Q: What does r2SCAN+rVV10 give for amorphous tin zinc indium germanium oxide (Zn/(Sn+Zn+In+Ge) = 0.31, In/(Sn+Zn+In+Ge) = 0.18, Ge/(Sn+Zn+In+Ge) = 0.13) (remark: a learned potential made the glass)?
A: The mass density (ρ) is 6.067 g/cm³, the modulus of elasticity is 108 GPa, the avg. CN of cations is 5.24, the mean bond length ⟨d⟩ is 2.036 Å and the formation energy E_f is -1.72 eV per atom.

Task: estimate the r2SCAN+rVV10 result for amorphous Ge22Se39Te39 (remark: a learned potential made the glass).
Answer: mass density (ρ) 4.823 g/cm³, modulus of elasticity 16.3 GPa, average coordination number 2.49, mean bond length ⟨d⟩ 2.526 Å and formation energy E_f -0.0626 eV per atom

Q: What does r2SCAN with HSE06's shift give for amorphous Sn70In20Zn10 oxide (remark: a learned potential made the glass)?
A: The index of refraction (n) for 633 nm light is 2.097.

Task: estimate the r2SCAN+rVV10 result for amorphous Ti52Ta48 oxide (remark: a learned potential made the glass).
Answer: mass density (ρ) 6.048 g/cm³, modulus of elasticity 107 GPa, avg. CN of cations 5.60, mean bond length ⟨d⟩ 1.949 Å and formation energy E_f -3.15 eV per atom

Task: estimate the r2SCAN+rVV10 result for a-SiAlON (24.7 at.% Si, 13.3 at.% Al, 47.1 at.% O and 14.9 at.% N) (remark: a learned potential made the glass).
Answer: mass density (ρ) 2.756 g/cm³, modulus of elasticity 135 GPa, avg. CN of cations 4.11, mean bond length ⟨d⟩ 1.721 Å and formation energy E_f -2.51 eV per atom

Q: What does r2SCAN give for a-AlSiZrON (34.2 at.% Al, 5.1 at.% Si, 3.4 at.% Zr, 34.9 at.% O and 22.3 at.% N) (remark: a learned potential made the glass)?
A: The DC dielectric constant is 10.4.

Task: estimate the r2SCAN result for a-HfSrYON (20.7 at.% Hf, 15.5 at.% Sr, 3.6 at.% Y, 56 at.% O and 4.2 at.% N) (remark: a learned potential made the glass).
Answer: DC dielectric constant 16.3

Q: What does r2SCAN give for Fe–Si–P amorphous alloy (68 at.% Fe, 15 at.% Si and 17 at.% P) (remark: a learned potential made the glass)?
A: The mass density (ρ) is 6.716 g/cm³, the average coordination number is 11.9, the mean bond length ⟨d⟩ is 2.550 Å and the formation energy E_f is -0.141 eV per atom.

Task: estimate the r2SCAN+rVV10 result for amorphous niobium tantalum titanium oxide (Ta/(Nb+Ta+Ti) = 0.15, Ti/(Nb+Ta+Ti) = 0.07) (remark: a learned potential made the glass).
Answer: mass density (ρ) 4.710 g/cm³, modulus of elasticity 76.4 GPa, avg. CN of cations 5.59, mean bond length ⟨d⟩ 1.959 Å and formation energy E_f -2.90 eV per atom

Q: What does r2SCAN+rVV10 give for amorphous W-doped In2O3 (8 cation % W) (remark: a learned potential made the glass)?
A: The mass density (ρ) is 7.019 g/cm³, the modulus of elasticity is 107 GPa, the avg. CN of cations is 5.71, the mean bond length ⟨d⟩ is 2.143 Å and the formation energy E_f is -1.85 eV per atom.

Q: What does r2SCAN with HSE06's shift give for amorphous Ge48Se46S6 (remark: a learned potential made the glass; this method failed a lab check: Tauc gap, between like materials)?
A: The calculated Tauc band gap is 0.888 eV.

Q: What does r2SCAN give for amorphous tin zinc germanium oxide (Zn/(Sn+Zn+Ge) = 0.13, Ge/(Sn+Zn+Ge) = 0.11) (remark: a learned potential made the glass)?
A: The DC dielectric constant is 13.9.